Calculated properties

Within r2SCAN, an extra Ir atom in amorphous silicon oxycarbide with 9% C and no H (charge +1, mean over cells) (remark: the glass is a bond-switching model) is found to have a Bader charge of Ir (at the start of migration) of -0.33 e, a net spin moment (at the start of migration) of 0.0 μB, a distance from Ir to its nearest atom (at the start of migration) of 2.06 Å and a strain energy of the glass (at the start of migration) of 5.52 eV.